Within r2SCAN meta-GGA, FeCo4Ge in C2/m is found to have a μ_0M_s of 1.63 T and a spin polarization P at the Fermi energy of -60 %.

Within r2SCAN meta-GGA, CoSbTe in P2/m is found to have a μ_0M_s of 0.039 T and a spin polarization P at the Fermi energy of 47 %.

Within r2SCAN+rVV10, Hg3NpSe2Cl6 in C2/m is found to have a μ_0M_s of 0.10 T.

RbNp(PO4)2 in P-3 was studied in r2SCAN meta-GGA, where its μ_0M_s equals 0.12 T.

Within r2SCAN meta-GGA, Na3Ca2ZrO6 in C2/m is found to have a μ_0M_s of 0.073 T and a spin polarization P at the Fermi energy of -100 %.

Y8Ni2Pd in C2/m was studied in r2SCAN meta-GGA, where its μ_0M_s equals 0.037 T and its spin polarization P at the Fermi energy equals 0.0 %.

Within r2SCAN meta-GGA, Cs2Cu3AcF12 in R-3m is found to have a μ_0M_s of 0.16 T and a spin polarization P at the Fermi energy of -100 %.

KVPS5 in C2/m was studied in r2SCAN+rVV10, where its μ_0M_s equals 0.062 T.

Within r2SCAN+rVV10, KIn2NpCl6 in R3 is found to have a μ_0M_s of 0.15 T.

Within r2SCAN+rVV10, KZnPuCl6 in P-31c is found to have a μ_0M_s of 0.23 T.

V2MnGe in Ama2 was studied in r2SCAN meta-GGA, where its μ_0M_s equals 0.19 T and its spin polarization P at the Fermi energy equals 20 %.

HfCo4Sn6 in I-42m was studied in r2SCAN meta-GGA, where its μ_0M_s equals 0.042 T and its spin polarization P at the Fermi energy equals -10 %.

MnCr2F8 in I-42m was studied in r2SCAN+U, where its μ_0M_s equals 1.04 T.

Within r2SCAN meta-GGA, Ti3Nb in I4/mmm is found to have a μ_0M_s of 0.16 T and a spin polarization P at the Fermi energy of 32 %.

Y5Bi in Cmmm was studied in r2SCAN meta-GGA, where its μ_0M_s equals 0.045 T and its spin polarization P at the Fermi energy equals 28 %.

NbRu4Sn3 in I4/mmm was studied in r2SCAN meta-GGA, where its μ_0M_s equals 0.082 T and its spin polarization P at the Fermi energy equals 78 %.